Simulation summary

Task: estimate the rev-vdW-DF2//r²SCAN+rVV10 result for the reaction Ca(CO)* + 2 F* → Ca vacancy + CaF2(CO)(g) at a top Ca atom (originally bonded to 7 F) on CaF2 (111) surface (1.52 nm² cell) (remark: not checked against measurements).
Answer: ΔE_des of the etch product 5.78 eV

Task: estimate the r²SCAN+rVV10 result for the reaction Fe(TMEDA)* + 2 Cl* → Fe vacancy + FeCl2(TMEDA)(g) (TMEDA = tetramethylethylenediamine) at a top Fe atom (originally bonded to 5 Cl) on FeCl2(10-14) (1.50 nm² cell) (remark: not checked against measurements; includes a rearrangement of the surface; the vacancy's form may be peculiar to r2SCAN+rVV10).
Answer: ΔE_des of the etch product 1.74 eV

Task: estimate the HSE06-D3(BJ)//r²SCAN+rVV10 result for the reaction Sc(CF3COO)3* → Sc vacancy + Sc(CF3COO)3(g) at a top Sc atom (originally bonded to 5 F) on five-coordinate site of ScF3(100) (1.62 nm² cell) (remark: not checked against measurements; a state may be metastable; includes a rearrangement of the surface; the vacancy's form may be peculiar to r2SCAN+rVV10).
Answer: ΔE_des of the etch product 6.09 eV

Q: What does RPBE//r²SCAN+rVV10 give for the reaction Ga(acac)2* + F* → Ga vacancy + GaF(acac)2(g) at a top Ga atom (originally bonded to 6 F) on GaF3(01-12) at its sixfold site (2.01 nm² cell) (remark: not checked against measurements; a state may be metastable)?
A: The ΔE_des of the etch product is 0.43 eV.

Q: What does rev-vdW-DF2//r²SCAN+rVV10 give for the reaction Pb(HCOO)2* → Pb vacancy + Pb(HCOO)2(g) at a top Pb atom (originally bonded to 7 F) on β-PbF2(111) (1.35 nm² cell) (remark: not checked against measurements; may include a rearrangement of the surface; the vacancy's form may be peculiar to r2SCAN+rVV10)?
A: The ΔE_des of the etch product is 2.22 eV.

Task: estimate the RPBE//r²SCAN+rVV10 result for the reaction Sn(OCH3)2* + 2 F* → Sn vacancy + SnF2(OCH3)2(g) at a top Sn atom (originally bonded to 6 F) on SnF4(001) (1.65 nm² cell) (remark: not checked against measurements).
Answer: ΔE_des of the etch product 1.37 eV

Q: What does ωB97M-V//r²SCAN+rVV10 give for the reaction Mn(C2H5)* + Cl* → Mn vacancy + MnCl(C2H5)(g) at a top Mn atom (originally bonded to 5 Cl) on MnCl2 (10-14) surface (1.58 nm² cell) (remark: not checked against measurements)?
A: The ΔE_des of the etch product is 2.59 eV.

Task: estimate the RPBE//r²SCAN+rVV10 result for the reaction Al(NH2)* + 2 F* → Al vacancy + AlF2(NH2)(g) at a top Al atom (originally bonded to 3 O and 3 F) on fluorinated α-Al2O3(0001), with 15.3 F per nm² (1.37 nm² cell) (remark: not checked against measurements).
Answer: ΔE_des of the etch product 2.38 eV

Task: estimate the r²SCAN+rVV10 result for the reaction Cu(PMe3)* + I* → Cu vacancy + CuI(PMe3)(g) at a top Cu atom (originally bonded to 3 I) on CuI (110) surface (1.52 nm² cell) (remark: not checked against measurements; includes a rearrangement of the surface; the vacancy's form may be peculiar to r2SCAN+rVV10).
Answer: ΔE_des of the etch product 2.66 eV

Task: estimate the RPBE//r²SCAN+rVV10 result for the reaction Al(CH3COO)3* → Al vacancy + Al(CH3COO)3(g) at a top Al atom (originally bonded to 5 F) on α-AlF3(01-12), five-coordinated site (1.92 nm² cell) (remark: not checked against measurements; a state may be metastable).
Answer: ΔE_des of the etch product 1.32 eV

Task: estimate the HSE06-D3(BJ)//r²SCAN+rVV10 result for the reaction Mg(CF3COO)* + F* → Mg vacancy + MgF(CF3COO)(g) at a top Mg atom (originally bonded to 5 F) on MgF2(110) (1.58 nm² cell) (remark: not checked against measurements).
Answer: ΔE_des of the etch product 5.95 eV

Q: What does r²SCAN+rVV10 give for the reaction Cr(acac)* + 2 F* → Cr vacancy + CrF2(acac)(g) at a top Cr atom (originally bonded to 5 F) on five-coordinate site of CrF3(01-12) (1.27 nm² cell) (remark: not checked against measurements; includes a rearrangement of the surface)?
A: The ΔE_des of the etch product is 7.01 eV.

Q: What does r²SCAN+rVV10 give for the reaction Y(CH3COO)3* + 3 H* (on O) → Y vacancy holding 3 H + Y(CH3COO)3(g) at a top Y atom (originally bonded to 5 O) on bare bixbyite Y2O3(111) surface (1.94 nm² cell) (remark: not checked against measurements; a state may be metastable)?
A: The ΔE_des of the etch product is 6.68 eV.

Task: estimate the HSE06-D3(BJ)//r²SCAN+rVV10 result for the reaction Sn(SCH3)2* + 2 F* → Sn vacancy + SnF2(SCH3)2(g) at a top Sn atom (originally bonded to 5 O and 1 F) on fluorine-terminated rutile SnO2(110) at 9.3 F nm⁻² (1.29 nm² cell) (remark: not checked against measurements; a state may be metastable; sensitive to the slab's thickness).
Answer: ΔE_des of the etch product 3.44 eV

Task: estimate the rev-vdW-DF2//r²SCAN+rVV10 result for the reaction ZrH4* → Zr vacancy + ZrH4(g) at a top Zr atom (originally bonded to 6 F) on amorphous ZrF4 (1.39 nm² cell) (remark: not checked against measurements; one site of one small amorphous model).
Answer: ΔE_des of the etch product 4.08 eV

Task: estimate the ωB97M-V//r²SCAN+rVV10 result for the reaction InCl3(THF)2* + 3 H* (on O) → In vacancy holding 3 H + InCl3(THF)2(g) at a top In atom (originally bonded to 5 O) on bare bixbyite In2O3(111) surface (1.78 nm² cell) (remark: not checked against measurements; a state may be metastable).
Answer: ΔE_des of the etch product 3.04 eV